Computed values

compound, space group, system, theory, result, experiment
tetragonal In₄SbTe₃, #139, "Te-site Br (site 2 of 2), site fraction 1/12", r2SCAN meta-GGA, density of states N(E) averaged over approximately E_F ± 0.4 eV 0.345 states/eV per atom, -
tetragonal YSi₂, -, -, r2SCAN+SOC, density of states N(E) averaged over approximately E_F ± 0.4 eV 0.424 states/eV per atom, -
tetragonal Pt₂YB₂C, #139, -, SCAN, density of states N(E) averaged over approximately E_F ± 0.4 eV 0.278 states/eV per atom, -
hexagonal Ta₂V₃Rh intermetallic, #194, "Ta-site Hf, site fraction 1/12", HSE06 hybrid DFT, density of states N(E) averaged over approximately E_F ± 0.4 eV 0.635 states/eV per atom, -
La2ZnO2, I4/mmm, "S substituting for O, 1 in 10", DFT (PBEsol), density of states N(E) averaged over approximately E_F ± 0.4 eV 0.522 states/eV per atom, -
MgRuNiAl, F-43m, -, HSE06 hybrid DFT, density of states N(E) averaged over approximately E_F ± 0.4 eV 0.296 states/eV per atom, -
tetragonal YAu₂Ga₂ intermetallic, #139, -, TASK, density of states N(E) averaged over approximately E_F ± 0.4 eV 0.397 states/eV per atom, -
L12 MnPt3, Pm-3m, -, DFT (PBEsol), "density of states N(E) averaged over approximately E_F ± 0.4 eV 0.835 states/eV per atom; near-E_F spin polarization 37.20 %; max. atomic spin moment m_s 3.693 μB; magnetocrystalline anisotropy energy (MAE, easy axis positive) 0.000 meV per atom; magneto-crystalline anisotropy energy (MAE) per volume (positive values favour an easy axis) 0.000 MJ/m³; orbital moment m_orb of the most strongly magnetic element 0.025 μB", ordered moment 3.6 μB (for Mn)